Computed values

Crystal	Space group	System	Theory	Remark	Result
ordered Sc0.125Al0.875N	Cm, No. 8	Hf-on-Sc substitution (Hf(Sc)), atomically ordered alloy	DFT-HSE06	spin-orbit coupling matters here, and is left out; less sure for a partly filled d or f shell; the host's gap may be too narrow; this method missed its lab check	ε(0/+1) − Ev 4.91 eV; Ec − ε(0/+1) 0.47 eV
N on O's site in amorphous In-Ga oxide (In:Ga = 3:1)	-	at an O site originally bonded to Ga at 1.91 Å, In at 2.20 Å, In at 2.21 Å, In at 2.33 Å	DFT-HSE06	a learned potential made the glass; not checked against measurements, and a related check on crystals missed; one site in one model	ε(-1/+1) − Ev 1.65 eV
beta-Ga2O3	C2/m, No. 12	W-on-Ga substitution (W(Ga)), Wyckoff letter i, multiplicity 4, bonded to 6 O, mean bond length 2.00 Å	r2SCAN with HSE06 band edges	spin-orbit coupling matters here, and is left out; less sure for a partly filled d or f shell; an unsure finite-size correction; the host's gap may be too narrow	ε(+2/+3) − Ev 1.87 eV; Ec − ε(+2/+3) 2.33 eV
beta-Si3N4	P63/m	Os on Si's site, net spin 2 μB at charge -4 and 1 μB at charge -5, in a metastable form at charge -4	HISS	one charge is never the lowest (negative U); an unsure charge correction; this method missed its lab check	ε(-5/-4) − Ev 4.80 eV; Ec − ε(-5/-4) 1.82 eV
bixbyite In2O3	Ia-3	Si on In's site next to interstitial O, in its lowest form at each charge	DFT-r2SCAN	not checked against measurements	ε(-1/+1) − Ev 1.46 eV; pressure coefficient of the (+1/-1) transition level relative to the valence band maximum 29 meV/GPa; rate of change with pressure of EC − ET for the (+1/-1) level 5 meV/GPa
GaN	-	B–N defect pair (B(Ga)–N(i)), lowest formation energy configuration for each q	DFT-r2SCAN	not checked against measurements	ε(-1/0) − Ev 1.90 eV; pressure coefficient of the (0/-1) transition level relative to the valence band maximum 3 meV/GPa; rate of change with pressure of EC − ET for the (0/-1) level 33 meV/GPa
ordered Hf0.5Zr0.5O2	Cmmm, No. 65	Pb-on-Zr substitution (Pb(Zr))	r2SCAN with HSE06 band edges	spin-orbit coupling matters here, and is left out; the host's gap may be too narrow	ε(-2/0) − Ev 2.90 eV; Ec − ε(-2/0) 2.40 eV
monoclinic HfO2	P21/c	C on O's site, on the O site with 4 Hf neighbours at a mean 2.20 Å, net spin 1 μB at charge -1 and 0 μB at charge -2	DD-r2SCAN	one charge is never the lowest (negative U)	ε(-2/-1) − Ev 3.52 eV; Ec − ε(-2/-1) 3.06 eV
4H-SiC	P63mc	vacancy of C next to a vacancy of Si, on the hexagonal site of Si and the quasi-cubic site of C, net spin 2 μB at charge 0 and 1 μB at charge -1, in a metastable form at charge -1	DFT-HSE06	the spin is unsure	ε(-1/0) − Ev 2.00 eV; Ec − ε(-1/0) 1.14 eV
adsorbed H atom on an isolated single layer of 2D arsenic in the buckled honeycomb phase	-	-	DFT-HSE06	such values missed their lab check	ε(0/+1) − Ev 0.96 eV; Ec − ε(0/+1) 1.32 eV; ε(+1/0) − E_vac -4.90 eV; ε(-1/0) − Ev 1.72 eV; Ec − ε(-1/0) 0.55 eV; ε(0/-1) − E_vac -4.14 eV
Cr on W's site in free-standing monolayer 2H-WS2	-	-	dielectric-dependent range-separated hybrid r2SCAN	such values missed their lab check	ε(-1/0) − Ev 2.17 eV; Ec − ε(-1/0) 0.76 eV; ε(0/-1) − E_vac -4.26 eV
ceria (CeO2)	Fm-3m, No. 225	Al-on-Ce substitution (Al(Ce))	DD-RSH-CAM	r2SCAN misplaces the host's 4f levels; this method missed its lab check	ε(+2/+3) − Ev 1.27 eV; Ec − ε(+2/+3) 3.87 eV; ε(+1/+2) − Ev 1.82 eV; Ec − ε(+1/+2) 3.31 eV; ε(-1/+1) − Ev 2.05 eV; Ec − ε(-1/+1) 3.09 eV
C_i (intralayer) in free-standing monolayer 2H-MoTe2	-	-	r2SCAN+rVV10	such values missed their lab check	ε(+1/+2) − Ev -0.26 eV; Ec − ε(+1/+2) 1.43 eV; ε(+2/+1) − E_vac -5.33 eV; ε(0/+1) − Ev 0.09 eV; Ec − ε(0/+1) 1.09 eV; ε(+1/0) − E_vac -4.99 eV
zinc-blende InP	F-43m	Mo on In's site	r2SCAN+rVV10 with HSE06 band edges	less sure for a partly filled d or f shell; a charge may not be stable	ε(-1/0) − Ev 1.41 eV; Ec − ε(-1/0) 0.01 eV
substitutional nitrogen impurity (N_O) in amorphous InGaZnO4	-	fourfold oxygen site, bonds of 1.92, 1.95 and 2.22 Å to Zn and 2.09 Å to In before defect formation	DFT-r2SCAN	a learned potential made the glass; not checked against measurements, and a related check on crystals missed; one site in one model	ε(-1/+1) − Ev 0.87 eV
Ti on an outer site of S in free-standing monolayer TiS3	-	-	r2SCAN+rVV10 + spin-orbit coupling	depends on the cell's size; such values missed their lab check	ε(-1/0) − Ev 0.68 eV; Ec − ε(-1/0) -0.16 eV; ε(0/-1) − E_vac -4.90 eV
C_Cl in freestanding 1L ZrNCl (β phase)	-	-	DFT-HSE06	the carrier is lower when delocalised; a charge is only barely stable; such values missed their lab check	ε(-2/-1) − Ev 3.74 eV; Ec − ε(-2/-1) -0.85 eV; ε(-1/-2) − E_vac -3.69 eV
Si	-	single vacancy (V(Si)), lowest formation energy configuration for each q	DD-r2SCAN	-	ε(+1/+2) − Ev 0.04 eV; pressure coefficient of the (+2/+1) transition level relative to the valence band maximum -25 meV/GPa; rate of change with pressure of EC − ET for the (+2/+1) level 8 meV/GPa
low quartz (SiO2)	-	Se-on-O substitution (Se(O)), net spin moment: 1 μB for charge -1, 0 μB for charge -2, metastable defect configuration for charge -1	HISS	one charge is never the lowest (negative U); this method missed its lab check	ε(-2/-1) − Ev 6.13 eV; Ec − ε(-2/-1) 2.84 eV
cubic Sc2O3	Ia-3, No. 206	Al interstitial (Al(i))	G0W0@r2SCAN + r2SCAN relaxation energies	a lower state may be missing; the host's gap may be too narrow; the carriers probably lie mostly on the host's atoms; not converged with the cell's size; not checked against measurements	ε(0/+1) − Ev 5.13 eV
YAl3N4	Cm, No. 8	Ga-on-Y substitution (Ga(Y)), atomically ordered alloy	DFT-HSE06	a charge may not be stable; the carriers may be the host's own; the host's gap may be too narrow	ε(+1/+2) − Ev 0.13 eV; Ec − ε(+1/+2) 3.61 eV
cubic Y2O3	Ia-3, No. 206	Ce-on-Y substitution (Ce(Y)), Wyckoff 8a site, 6-fold coordinated by O, mean neighbour distance 2.28 Å	DD-RSH-CAM	less sure for a partly filled d or f shell; the host's gap may be too wide; not checked against measurements	ε(0/+1) − Ev 4.14 eV; Ec − ε(0/+1) 2.94 eV
3R-InSe	-	Mo interstitial (Mo(i))	DFT-HSE06	a lower state may be missing; less sure for a partly filled d or f shell; a charge may not be stable; this method missed its lab check	ε(+2/+3) − Ev 0.25 eV; Ec − ε(+2/+3) 0.91 eV
Si2ON2	Cmc21, No. 36	W-on-Si substitution (W(Si))	r2SCAN with HSE06 band edges	spin-orbit coupling matters here, and is left out; less sure for a partly filled d or f shell; the host's gap may be too narrow	ε(-2/-1) − Ev 5.02 eV; Ec − ε(-2/-1) 1.60 eV